tetragonal Bi2S2Te (space group No. 139) | r2SCAN+D4 | density of states N(E) averaged over approximately E_F ± 0.2 eV: 0.344 states/eV per atom
cubic Co7W (space group No. 225), with the lattice vectors of WCu7 | optB88-vdW | density of states N(E) averaged over approximately E_F ± 0.2 eV: 1.083 states/eV per atom | spin polarization P close to the Fermi level: -72.33 % | largest atomic spin magnetic moment: 1.969 μB
rhombohedral MoV3Nb2 (space group No. 166) | r²SCAN | density of states N(E) averaged over approximately E_F ± 0.2 eV: 0.705 states/eV per atom
trigonal GaInPt4Y2 (space group No. 164) | HSE | density of states N(E) averaged over approximately E_F ± 0.2 eV: 0.423 states/eV per atom
tetragonal Mg2Ca6CN (space group No. 123) | HSE | density of states N(E) averaged over approximately E_F ± 0.2 eV: 0.660 states/eV per atom
Ba2Pt4CuGe3 (space group P-4m2) | WC | density of states N(E) averaged over approximately E_F ± 0.2 eV: 0.570 states/eV per atom
hexagonal TiSc2O (space group No. 194), under biaxial strain of -1% in the (0001) plane | r²SCAN | density of states N(E) averaged over approximately E_F ± 0.2 eV: 0.802 states/eV per atom | total energy per atom referenced to zero strain: 2.971 meV atom⁻¹ | mean in-plane stress σ_∥ (positive = tensile): -2.800 GPa
trigonal Cr3Ta2C2N3 (space group No. 156) | DFT-LDA | density of states N(E) averaged over approximately E_F ± 0.2 eV: 0.256 states/eV per atom
Hf3B2 (space group P4/mbm) | HSE | density of states N(E) averaged over approximately E_F ± 0.2 eV: 0.722 states/eV per atom
orthorhombic In4Au2LuY (space group No. 38), with the lattice vectors of YLuNi2In4 | GGA-PBEsol | density of states N(E) averaged over approximately E_F ± 0.2 eV: 0.374 states/eV per atom
cubic AgRbCs2F6 (space group No. 225) | LDA (VWN) (remark: doubtful: the average over energy may be far from the value at the Fermi level itself, and can even change the other way) | density of states N(E) averaged over approximately E_F ± 0.2 eV: 0.964 states/eV per atom
Ti2Co4Al3 (space group P-3m1) | r2SCAN-L | density of states N(E) averaged over approximately E_F ± 0.2 eV: 0.457 states/eV per atom | spin polarization P close to the Fermi level: 27.02 % | largest atomic spin magnetic moment: 1.026 μB
rhombohedral In2Hf3 (space group No. 166), under an applied pressure of 2 GPa | LAK | density of states N(E) averaged over approximately E_F ± 0.2 eV: 0.807 states/eV per atom
orthorhombic Ga3Y2 (space group No. 63) | r2SCAN+SOC | density of states N(E) averaged over approximately E_F ± 0.2 eV: 0.483 states/eV per atom
orthorhombic OsB2 | GGA-PBEsol | density of states N(E) averaged over approximately E_F ± 0.2 eV: 0.205 states/eV per atom
orthorhombic CuPdTi4 (space group No. 65) | r²SCAN | density of states N(E) averaged over approximately E_F ± 0.2 eV: 0.598 states/eV per atom | structural energy difference relative to the P4/mmm form: 1.73 meV atom⁻¹